{"formula": "TaIrSi", "sg": "Pnma", "case": "(010) surface, 5.7 Å film", "xc": "GGA-PBEsol", "average nearest-neighbor distance [Å]": 2.433, "z_max − z_min of the slab's atomic positions [Å]": 4.111, "minimum atomic pair distance r_min [Å]": 2.277}
{"formula": "Ga3AsSb2", "sg": "Imm2", "case": "(010) surface, 6.3 Å film", "xc": "r²SCAN", "average nearest-neighbor distance [Å]": 2.535, "z_max − z_min of the slab's atomic positions [Å]": 4.761, "minimum atomic pair distance r_min [Å]": 2.469}
{"formula": "titanium dioxide (TiO₂)", "sg": "#180", "case": "(101̄1) surface plane, 7.8 Å slab", "xc": "GGA-PBEsol", "average nearest-neighbor distance [Å]": 1.804, "z_max − z_min of the slab's atomic positions [Å]": 5.201, "minimum atomic pair distance r_min [Å]": 1.791}
{"formula": "Bi₂ScSbTe₆", "sg": "#8", "case": "sheet, 1-layer-thick film", "xc": "PBE+D3(BJ)", "average nearest-neighbor distance [Å]": 2.968, "vertical distance between the top and bottom atoms [Å]": 7.417, "lattice constant a [Å]": 4.243, "unit cell dimension b [Å]": 7.418}
{"formula": "(010) Zn₃S₂Se surface", "sg": "#44", "case": "11.6 Å slab", "xc": "GGA-PBEsol", "average nearest-neighbor distance [Å]": 2.302, "z_max − z_min of the slab's atomic positions [Å]": 9.949, "minimum atomic pair distance r_min [Å]": 2.254}
{"formula": "PdNi4", "sg": "C2/m", "case": "(001) surface, 10.6 Å film", "xc": "r²SCAN", "average nearest-neighbor distance [Å]": 2.437, "z_max − z_min of the slab's atomic positions [Å]": 9.596, "minimum atomic pair distance r_min [Å]": 2.406}
{"formula": "(112̄0) GaBN₂ surface", "sg": "#160", "case": "8.6 Å slab", "xc": "GGA-PBEsol", "average nearest-neighbor distance [Å]": 1.605, "z_max − z_min of the slab's atomic positions [Å]": 7.628, "minimum atomic pair distance r_min [Å]": 1.466}
{"formula": "In2PSb", "sg": "R3m", "case": "(11-20) surface, 8.8 Å film", "xc": "GGA-PBEsol", "average nearest-neighbor distance [Å]": 2.605, "z_max − z_min of the slab's atomic positions [Å]": 7.695, "minimum atomic pair distance r_min [Å]": 2.526}
{"formula": "boron phosphide (BP)", "sg": "#187", "case": "sheet, 1-layer-thick film", "xc": "rev-vdW-DF2", "average nearest-neighbor distance [Å]": 1.854, "vertical distance between the top and bottom atoms [Å]": 0.000, "lattice constant a [Å]": 3.211}
{"formula": "Td-tantalum iridium telluride", "case": "sheet, 1-layer-thick film", "xc": "PBE+D3(BJ)", "average nearest-neighbor distance [Å]": 2.702, "vertical distance between the top and bottom atoms [Å]": 4.044, "lattice constant a [Å]": 3.744, "unit cell dimension b [Å]": 12.40}
{"formula": "(110) LiMgPdSn-type CoFeRuSi surface", "case": "4.0 Å slab", "xc": "LDA", "average nearest-neighbor distance [Å]": 2.369, "z_max − z_min of the slab's atomic positions [Å]": 2.075, "minimum atomic pair distance r_min [Å]": 2.359}
{"formula": "(100) AlYSi surface", "sg": "#63", "case": "4.0 Å slab", "xc": "GGA-PBEsol", "average nearest-neighbor distance [Å]": 2.647, "z_max − z_min of the slab's atomic positions [Å]": 2.008, "minimum atomic pair distance r_min [Å]": 2.550}
{"formula": "(112̄0) Ni₂LaSi surface", "sg": "#166", "case": "8.0 Å slab", "xc": "r²SCAN", "average nearest-neighbor distance [Å]": 2.454, "z_max − z_min of the slab's atomic positions [Å]": 6.281, "minimum atomic pair distance r_min [Å]": 2.290}
{"formula": "(100) RuVN surface", "sg": "#119", "case": "10.1 Å slab", "xc": "GGA-PBE", "average nearest-neighbor distance [Å]": 2.002, "z_max − z_min of the slab's atomic positions [Å]": 8.437, "minimum atomic pair distance r_min [Å]": 1.881}
{"formula": "(100) TaLaSr₂As₄ surface", "sg": "#12", "case": "14.3 Å slab", "xc": "GGA-PBE", "average nearest-neighbor distance [Å]": 2.803, "z_max − z_min of the slab's atomic positions [Å]": 13.23, "minimum atomic pair distance r_min [Å]": 2.582}
{"formula": "(112̄0) InCdScO₄ surface", "sg": "#160", "case": "8.5 Å slab", "xc": "LDA", "average nearest-neighbor distance [Å]": 2.056, "z_max − z_min of the slab's atomic positions [Å]": 7.237, "minimum atomic pair distance r_min [Å]": 1.923}